DFT results

formula	symmetry	case	theory	remark	result
Cl6 In1 Na3	P3̄1c	(0001) surface plane, outermost layer Na, subsurface 3 Cl, from the bulk band edges	r²SCAN+rVV10	-	valence band maximum below the vacuum level 9.2 eV
Cu2 Ge1 Mg1 Se4	I4̄2m	(110) surface plane, outermost layer Se, subsurface 2 Cu, from the bulk band edges	DFT-HSE06	-	valence band maximum below the vacuum level 6.3 eV
zinc diselenite (ZnSe₂O₅)	Pbcn	(010) surface plane, outermost layer ZnO₃, subsurface 2 Se	DFT-r2SCAN	-	Δz of surface O (positive away from the slab center) 0.10 Å; Δz of surface Zn (positive away from the slab center) -0.30 Å
KDy(SO₄)₂·H₂O	P2₁/c	(011) surface plane, outermost layer H, subsurface 2 O (out of O₂H), half a layer of K₂O₂H₂, H (out of O₂H) and O	DFT-r2SCAN	4f levels left out	computed surface bandgap Eg 5.76 eV
SrAl2Se4	Cccm	interstitial H, in the growth that favours it most	r²SCAN+rVV10 with HSE06 band edges	-	formation energy with the Fermi level at midgap 2.38 eV
zirconium silicate (ZrSiO₄)	I4₁/amd	fluorine on the oxygen site	PBE0	the host may rearrange around F_O(-1)	ε(−1/+1) − Ev 5.81 eV
gallium nitride (GaN)	-	bismuth on the gallium site	DD-RSH-CAM	further charges may be stable	full width at half maximum of the emission band at 300 K for hole capture at charge +1 0.54 eV
Bi2 Cs2 Pd1	Cmcm	(130) surface plane, outermost layer Cs, subsurface half a layer of Bi and Cs	r²SCAN+rVV10	-	E_surf 0.3 J m-2
ordered W₀.₅Mo₀.₅S₂	Cmm2	nickel on the tungsten site	r²SCAN+rVV10 with HSE06 band edges	-	number of unpaired electrons in the +1 charge state 1; number of unpaired electrons in the 0 charge state 2; number of unpaired electrons in the -1 charge state 1; number of unpaired electrons in the -2 charge state 0.00
In1 Na3 Se6 Tm2	C2/m	magnesium on the indium site	DFT-HSE06	further charges may be stable; 4f levels left out	ε(−1/+1) − Ev 0.22 eV; Ec − ε(−1/+1) 1.99 eV
strontium hydride iodide (SrHI)	P4/nmm	-	r²SCAN+rVV10	-	monolayer electron affinity χ 2.36 eV; geometric thickness of one layer (without vdW radii) 5.80 Å; lattice strain on going from bulk to free-standing monolayer -1.5 %; bulk interlayer spacing 8.38 Å; closest atomic contact between neighboring layers 4.14 Å
Ca6 O8 Sn1	Fm3̄m	oxygen self-interstitial, in the growth that favours it most	r²SCAN with HSE06 band edges	-	formation energy with the Fermi level at midgap 2.08 eV